Simulation summary

| compound | space group | theory | remark | CBM effective mass [m_0] |
|---|---|---|---|---|
| orthorhombic Al₂SSe₂ | Imm2 | r2SCAN+D3(BJ) | doubtful: two programs disagree under rev-vdW-DF2 | 0.37 |
| Li2H4O2BrI | Pmm2 | DFT (PBEsol) | - | 0.36 |
| monoclinic CsPdCl₃ | C2/m | DFT (r2SCAN) | doubtful | 3.93 |
| rhombohedral Cd₃Sb₂S₄Te₂ | R-3m | rVV10 | - | 0.33 |
| As4O2SeS3 | P1 | rVV10 | - | 0.34 |
| MgGa2SnN4 | I-42m | TM | - | 0.14 |
| orthorhombic SnPtSe₄ | Imma | DFT (r2SCAN) | - | 0.36 |
| TeSe3O12 | P2 | DFT (PBEsol) | - | 0.40 |
| rhombohedral Pb₃CdS₂Se₂ | R3m | DFT (PBEsol) | doubtful | 0.14 |
| rhombohedral CaCsSCl | R3m | DFT-LDA | - | 0.58 |
| monoclinic Hg₃GeSe₄ | C2 | HSE06+D3(BJ) | doubtful | 0.54 |
| monoclinic AgInSTe | Cc | vdW-DF-C09 | doubtful: the gap is so narrow that the bands may be inverted | 0.05 |